SiMe3(NEt2) adsorbed on amorphous SiO2 with 2.1 OSiMe3 and 2.1 OH per nm² (coverage 0.69 per nm², intact) was studied in rev-vdW-DF2//r2SCAN+rVV10 (remark: not checked against measurements; one small patch, and a learned potential made the glass; the surface is metastable, as it has a lower form), where its E_slab+ads − E_slab − E_ads,free equals -0.61 eV.